First-principles data

| Compound | System | Theory | Remark | Reaction energy for chemisorption from the gas, with reaction at the surface (negative = exothermic) [eV] |
|---|---|---|---|---|
| trimethylsiloxy-functionalized α-cristobalite SiO2(101) (2.4 OSiMe3 and 2.4 OH per nm²) with adsorbed SOCl2 | coverage 0.61 per nm², reacted: CH3SOCl2 (with CH3 from the surface, on Si) | HSE06-D3//r2SCAN+rVV10 | not checked against measurements; one of several forms of this termination; other products may be lower | -0.85 |
| H2O2 adsorbed on Si(100)-(2×1), with one H on each dimer atom | coverage 0.85 per nm², reacted: split into O (on Si) and OH2 (unbound), 1 O-O and 1 O-H bonds opened and 1 O-H bond formed | RPBE-D3//r2SCAN+rVV10 | not checked against measurements; other products may be lower | -4.88 |